1. AlNOZn (space group Pmc2₁, No. 26), (010) surface plane: HSE06, as a correction to r²SCAN+rVV10 ionization energy (HSE06) 6.69 eV, HSE06 electron affinity of the most stable surface 3.14 eV